[r2SCAN meta-GGA] SnBi3O7 (space group C2221, no. 20): magnetic moment = 0.0 μB per atom
[r2SCAN meta-GGA] Mn2CaPN (space group Cmcm, no. 63): magnetic moment = 0.0 μB per atom
[r2SCAN meta-GGA] ZnMnCr4Se8 (space group F-43m): magnetic moment = 1.2 μB per atom
[r2SCAN meta-GGA] Ba4Ir3O10 (space group P21/c): magnetic moment = 0.1 μB per atom
[r2SCAN+U] CrCdF6 (space group R-3, no. 148): magnetic moment = 0.2 μB per atom
[r2SCAN meta-GGA] AgMgS2O8 (space group P21/c, no. 14): magnetic moment = 0.0 μB per atom
[r2SCAN+U] GaMnCaSrO5 (space group C2, no. 5): magnetic moment = 0.0 μB per atom
[r2SCAN+U] CrSbF4 (space group Pmn21): magnetic moment = 0.0 μB per atom
[r2SCAN+rVV10] MnSbS2Br (space group C2/m, no. 12): magnetic moment = 0.0 μB per atom
[r2SCAN+U] Ti9O17 (space group P-1, no. 2): magnetic moment = 0.0 μB per atom
[r2SCAN+U] AlNiLa2O6 (space group C2/m, no. 12): magnetic moment = 0.1 μB per atom
[r2SCAN+U] IrNiSr3O6 (space group R-3c, no. 167): magnetic moment = 0.1 μB per atom